Calculated properties

Crystal & Symmetry & Method & Stiffness matrix element C44 [GPa] & Isotropic Poisson ratio (VRH) & Longitudinal sound velocity vl (polycrystalline) [km s⁻¹] & Transverse elastic wave velocity in the polycrystal [km s⁻¹] & Debye temperature from elastic constants [K] \\
\hline
ScIrGa5 & P4/mmm & PET-OMat-S (machine-learned potential) & 45.00 & 0.310 & 4.308 & 2.261 & 289.7 \\
BaPbF6 & R-3 & PET-MAD-S 1.6 (machine-learned potential) & 14.66 & 0.267 & 3.398 & 1.915 & 256.8 \\